cubic Ca2Ta2O7 (calcium pyrotantalate) (Fd-3m, No. 227) (-1.5% [111] uniaxial strain) was studied in DFT-r2SCAN, where its E_strained − E_unstrained equals 2.622 meV per atom and its longitudinal stress in uniaxial tension (+) or compression (−) equals -4.341 GPa.

Within DFT-r2SCAN, tetragonal ordered Mg0.25Cd0.5Hg0.25S (I-42m, No. 121) ((001) in-plane biaxial strain of -0.5%) is found to have an E_strained − E_unstrained of 0.183 meV per atom and an average in-plane stress (tensile positive) of -0.238 GPa.

Within WC, GaAlSb2 (R3m) (+2.4% biaxial strain in the (0001) plane) is found to have an E_strained − E_unstrained of 10.78 meV per atom and an average in-plane stress (tensile positive) of 2.518 GPa.

Within DFT-PBEsol, monoclinic Y5InN6 (P2/m, No. 10) ((010) in-plane biaxial strain of +2.4%) is found to have an E_strained − E_unstrained of 17.39 meV per atom and an average in-plane stress (tensile positive) of 7.995 GPa.

cubic HgTe (mercury telluride) (F-43m, No. 216) ((001) in-plane biaxial strain of +2.4%) was studied in WC, where its E_strained − E_unstrained equals 4.617 meV per atom and its average in-plane stress (tensile positive) equals 0.882 GPa.

orthorhombic Li2O (lithium oxide) (Pnma, No. 62) (+2.4% biaxial (001) strain at constant perpendicular cell length) was studied in DFT-r2SCAN, where its E_strained − E_unstrained equals 5.466 meV per atom and its average in-plane stress (tensile positive) equals 4.576 GPa.

Within DFT (LDA), tetragonal barium tungstate ((001) in-plane biaxial strain of +3%) is found to have an E_strained − E_unstrained of 9.750 meV per atom and an average in-plane stress (tensile positive) of 3.348 GPa.

monoclinic ordered Sc0.75Al0.25N (C2/m, No. 12) ((001) in-plane biaxial strain of +0.75%) was studied in DFT-r2SCAN, where its E_strained − E_unstrained equals 1.595 meV per atom and its average in-plane stress (tensile positive) equals 3.420 GPa.